First-principles data

## orthorhombic tetraarsenic trisulfide (Pnma, #62)
CCSD(T) on pairs of molecules (with Hartree-Fock, MP2 and D4 for the rest) results
lattice energy by CCSD(T): 112.7 kJ/mol